DFT results

We ran DFT-PBEsol on Li2BeBr4 (I-42m, No. 121) and found that its calculated band gap Eg is 5.01 eV.

We ran DFT-PBEsol on Sc3In2Sn (P4/mmm) and found that its average DOS within approximately ±0.4 eV of the Fermi level is 0.945 states/eV per atom and its Γ-point frequency of the computational cell's topmost phonon branch is 240.7 cm-1.